Calculated properties

Compound	Space group	System	Theory	Remark	Result
gaseous MoO2Cl2(SMe2)	-	name: dichloro(dimethyl sulfide)dioxomolybdenum	binary-encounter-Bethe (BEB) theory on G0W0 levels//ωB97X-D3(BJ)	not checked against measurements	peak total electron-impact ionization cross section 24.1 Å²; electron energy at the peak of the ionization cross section 75 eV
In-Zn-O in the amorphous phase (In:Zn at. ratio 1:2)	-	O atom (bonded to 2 In and 2 Zn; 2.85 Å from the defect) at an O vacancy (charge 0; the missing O was bonded to 3 In and 2 Zn; nearest metals Zn at 1.6 Å, In at 1.9 Å, In at 2.4 Å, Zn at 2.4 Å and In at 2.7 Å)	HSE06 on r2SCAN geometries	such values missed their lab check; a learned potential made the glass; includes a lasting rearrangement of the glass	quadrupole coupling C_Q of ¹⁷O 3.99 MHz
monoclinic BiSbTe<sub>3</sub>	P2/m	Ga<sub>Bi</sub> defect, an ordered alloy, in the growth that favours it most, with chemical potentials relative to the elements of -0.62 eV for Ga and -0.34 eV for Bi	r2SCAN+rVV10 with HSE06 band edges	an unsure finite-size correction; a lower state may be missing; not checked against measurements	formation energy with Fermi level at valence band top (charge -1) 0.99 eV; formation energy with Fermi level at valence band top (charge -2) 1.41 eV
amorphous In-Ga-Zn-O (In:Ga:Zn = 2:3:1)	-	O atom (bonded to 2 In and 2 Ga; 3.83 Å from the defect) at interstitial H (charge +1; as a hydroxyl; nearest metals Ga at 2.4 Å, Ga at 2.6 Å, In at 2.7 Å, Ga at 2.8 Å and Ga at 3.0 Å)	r2SCAN	such values missed their lab check; a learned potential made the glass	quadrupole coupling C_Q of ¹⁷O 2.80 MHz; field-gradient asymmetry η 0.83
Ga<sub>2</sub>O<sub>3</sub> in the amorphous phase	-	O atom (of a hydroxyl; neighbours Ga at 1.87 Å (which has 4 O), Ga at 2.22 Å (5 O); H at 0.969 Å; 0.97 Å from the defect) at interstitial H (charge +1; as a hydroxyl; nearest metals Ga at 2.4 Å, Ga at 2.7 Å, Ga at 3.1 Å, Ga at 3.3 Å and Ga at 3.3 Å), 1 eV broadening, energy scale calibrated to ZnO's measured peak	r2SCAN with half a core hole	such values missed their lab check; a learned potential made the glass	onset of the O K-edge absorption (where the cross-section reaches 0.25 Mb) 533.94 eV; centroid of the O K-edge absorption (over 528 to 548 eV) 540.04 eV; peak energy of the O K-edge absorption (1st of 4 peaks) 536.6 eV; peak energy of the O K-edge absorption (2nd of 4 peaks) 538.7 eV; peak energy of the O K-edge absorption (3rd of 4 peaks) 540.5 eV; peak energy of the O K-edge absorption (4th of 4 peaks) 545.4 eV
hydroxylated wz-ZnO(0001) with 5.6 bridging OH per nm²	-	reaction O-H* + Zn(iPr)2 → O-Zn(iPr)* + C3H8 (first ligand exchange), 1.08 nm² cell	r2SCAN+rVV10	this method missed its lab check on barriers; a barrierless path may exist; a lower path may exist; the polar slab has an unscreened field	activation barrier (from the adsorbed state) 0.49 eV; transition-state energy (relative to the separated reactants) -0.87 eV; reverse barrier (from the adsorbed products) 1.32 eV; overall barrier (largest rise from any state to a later one, desorption included) 0.49 eV
tetragonal rutile SnO<sub>2</sub>	-	Zn<sub>Sn</sub> defect, charge +2, spin 2, about C2v symmetry, nucleus: Sn with 6 O at 2.00 to 2.16 Å, 2.16 Å from the atom with the most spin, mean of 2 alike	HSE06	a lower, rearranged state exists; the isotropic part lacks core polarization	isotropic ¹¹⁹Sn hyperfine coupling a 37.5 MHz; axial ¹¹⁹Sn hyperfine coupling b (A∥ = a + 2b) 1.56 MHz
cyclo[C(CH<sub>3</sub>)(NCH<sub>3</sub>)N(CH<sub>3</sub>)Si] on the Ni/Si-terminated NiSi (010) facet (axis convention b < a < c)	-	-	rev-vdW-DF2	this method missed its lab check; a bond is so stretched that an adsorbate may be little more than its pieces; some starts fell apart, so it may be short-lived	formation energy (against CH4(g), NH3(g), SiH4(g) and H2(g)) 2.82 eV
Rh(111) (clean surface)	-	C atom (in a molecule with no bond to the surface; bonded to 3 H and C; one of 4 alike) of intact adsorbed SiH3(NiPr2), coverage 1.01 per nm²	r2SCAN ΔSCF on r2SCAN+rVV10 geometries	not checked against measurements; at best metastable, as a reacted form is lower	core-level C 1s binding-energy shift (relative to C bonded to 3 H and C in gaseous SiH3(NiPr2), after adding the adsorbate-free surface's work function) -1.15 eV; initial-state part of the C 1s shift (relative to C bonded to 3 H and C in gaseous SiH3(NiPr2), after adding the adsorbate-free surface's work function) 0.88 eV; final-state (screening) part of the C 1s shift (relative to C bonded to 3 H and C in gaseous SiH3(NiPr2), after adding the adsorbate-free surface's work function) -2.03 eV
intermediate of the gas-phase ligand exchange Cu(P(CH3)3)(acac) + Al(CH3)3 → Cu(P(CH3)3)(CH3) + Al(acac)(CH3)2	-	singlet, with both the old and the new bonds, off the path; acac: acetylacetonate	ωB97X-D3(BJ)	-	entropy at 298 K and 1 bar relative to the separated reactants -200.1 J/(mol K); total Hirshfeld charge on the first reactant's atoms 0.30 e
rutile (TiO<sub>2</sub>)	-	Al<sub>Ti</sub> defect, net spin 1 μB at charge 0 and 0 μB at charge -1	HSE06	depends on the cell's size; the host also self-traps holes; from an extrapolated curve; such barriers missed their lab check, and real ones can be far lower	classical capture barrier from the configuration-coordinate curves (hole capture at charge -1) 0.19 eV; Marcus capture barrier (hole capture at charge -1) 0.19 eV
Ir(111), with a quarter layer of O in fcc hollows (2×2)	-	Cr atom (in C4CrO4; bonded to 4 C, and to 3 Ir of the surface) of reacted Cr(CO)6 (split into C4CrO4 (on Ir), CO2 (with O from the slab, with no bond to the surface) and CO (on Ir)), coverage 0.98 per nm²	PBEsol ΔSCF on r2SCAN+rVV10 geometries	not checked against measurements; other products may be lower; less sure for a transition metal in a compound	core-level Cr 2p3/2 binding-energy shift (relative to Cr bonded to 6 C in gaseous Cr(CO)6, after adding the adsorbate-free surface's work function) -1.89 eV
wurtzite GaN	P63mc	Be on Ga's site next to Si on Ga's site, charge 0, Cs symmetry, local vibrational mode: the 4th highest of 9, in a phonon gap	r2SCAN	-	share of the mode's kinetic energy (on an N 1.78 Å from the defect's Si) 0.06; share of the mode's kinetic energy (on the defect's Si) 0.05; share of the mode's kinetic energy (on an N 1.80 Å from the defect's Si) 0.03
wurtzite AlN	-	N<sub>i</sub> defect, net spin 2 μB at charge +1 and 1 μB at charge 0	DD-r2SCAN	such barriers missed their lab check, and real ones can be far lower	classical capture barrier from the configuration-coordinate curves (hole capture at charge 0) 0.49 eV; Marcus capture barrier (hole capture at charge 0) 0.39 eV
reaction Mo((CH3)3CN)2Cl2* → Mo((CH3)3CN)2Cl* + Cl* on Mo(110) precovered with 3.4 C2H5 per nm²	-	1.75 nm² cell	harmonic transition-state theory on RPBE//rev-vdW-DF2	it may split as it lands; the saddle has no imaginary mode on a rigid slab; may be too fast, as any rise to the separated fragments isn't counted	log10 of the forward rate constant in s⁻¹ (200 °C) 11.9; log10 of the forward rate constant in s⁻¹ (300 °C) 12.0; log10 of the forward rate constant in s⁻¹ (400 °C) 12.0
the aqueous cleavage of the Si-Si bond of SiH(SiH3)2-SiH3 (a cluster model of silicon) by HF	-	6 further explicit waters, etchant at 1 mol/L, direct path with no adduct	ωB97M-V/SMD//B3LYP-D4	this method missed its lab check; the change with temperature is unreliable	Gibbs energy barrier at 80 °C (largest rise from the reactants or any minimum reached first) 126.4 kJ/mol; log10 of the Eyring rate per bond in s⁻¹ (80 °C, 1 mol/L of etchant) -5.8